Relaxed structures from a DFT study of the gas-phase abstraction Sc(Me-amd)Cp2 + CH3 → Sc(CH3NC(CH2)NCH3)Cp2 + CH4; Me-amd: N,N'-dimethylacetamidinate

They can include metastable forms and fragments. Learned potentials proposed many of the starting structures.

A free molecule (14 C, 18 H, 2 N and 1 Sc atoms, doublet), relaxed in ωB97X-D3(BJ):
35
pbc="F F F"
Sc 0.375 0.506 0.201
C -1.915 -2.598 -1.035
H -1.909 -3.547 -0.498
H -2.558 -2.505 -1.912
C -1.093 -1.492 -0.598
N -1.061 -0.308 -1.218
C -1.812 -0.038 -2.416
H -1.543 -0.707 -3.256
H -2.906 -0.112 -2.265
H -1.602 0.991 -2.745
N -0.291 -1.548 0.47
C -0.207 -2.708 1.32
H 0.149 -3.61 0.785
H 0.512 -2.509 2.128
H -1.172 -2.962 1.8
C -1.462 0.924 1.816
H -2.197 0.133 1.959
C -0.246 1.072 2.532
H 0.106 0.423 3.336
C 0.435 2.196 2.011
H 1.402 2.57 2.345
C -0.351 2.737 0.96
H -0.097 3.606 0.352
C -1.528 1.955 0.851
H -2.33 2.099 0.127
C 2.83 0.594 0.392
H 3.279 0.642 1.385
C 2.533 -0.586 -0.336
H 2.687 -1.609 0.008
C 1.959 -0.207 -1.57
H 1.589 -0.885 -2.339
C 1.908 1.21 -1.614
H 1.508 1.811 -2.433
C 2.455 1.704 -0.408
H 2.555 2.754 -0.133

The reactants' complex (15 C, 22 H, 2 N and 1 Sc atoms, doublet), relaxed in ωB97X-D3(BJ):
40
pbc="F F F"
Sc 0.905 0.302 0.461
C -0.523 1.176 -2.559
H -1.581 1.436 -2.744
H -0.148 0.636 -3.449
H 0.033 2.124 -2.498
N -0.333 0.445 -1.331
C -0.903 -0.724 -1.087
C -1.792 -1.457 -2.061
H -2.022 -0.856 -2.949
H -2.736 -1.74 -1.572
H -1.296 -2.386 -2.385
N -0.594 -1.236 0.1
C -1.006 -2.563 0.483
H -0.661 -2.766 1.508
H -2.105 -2.687 0.479
H -0.581 -3.353 -0.167
C 3.297 0.629 -0.044
H 3.698 1.643 -0.032
C 2.747 -0.039 -1.167
H 2.629 0.378 -2.168
C 2.341 -1.328 -0.754
H 1.849 -2.075 -1.377
C 2.645 -1.465 0.624
H 2.44 -2.342 1.241
C 3.243 -0.26 1.061
H 3.587 -0.047 2.073
C 1.38 2.067 2.136
H 2.415 2.362 2.309
C 0.689 1.027 2.807
H 1.095 0.39 3.595
C -0.631 0.976 2.287
H -1.409 0.275 2.586
C -0.746 1.965 1.285
H -1.626 2.152 0.672
C 0.501 2.636 1.186
H 0.74 3.447 0.496
C -3.89 0.301 0.236
H -2.965 -0.107 0.649
H -4.819 0.265 0.808
H -3.871 0.799 -0.736
